Calculations on a surface Co atom (bonded to 9 Co, and to Mo of the adsorbate; 0.1 Å below the adsorbate-free surface's top heavy atom) beside the adsorbed product of the step MoO2Cl2 → MoO2Cl* + Cl* on uncovered (0001) face of cobalt (adsorbed at an areal density of 1.19/nm²) with r2SCAN on r2SCAN+rVV10 geometries (remark: the product may have lower forms) yield a net Bader charge of the cobalt atom in the ground state of -0.27 e, a QTAIM charge of Co in the presence of the core hole, including the hole's charge of -0.32 e, a Co local magnetic moment (spin part, ground state) of 1.42 Bohr magnetons and a local spin magnetic moment on Co in the core-hole state of 0.29 Bohr magnetons.